First-principles data

1. SiMe3(OH) adsorbed on α-quartz SiO2(0001) with 9.7 geminal silanols per nm², coverage 0.70 per nm², intact: r²SCAN+rVV10 shortest hydrogen bond (O-H···O, from the surface's H to the acceptor) 1.55 Å, largest change in O-H bond length on adsorption 0.021 Å, largest change in Si-O bond length on adsorption 0.014 Å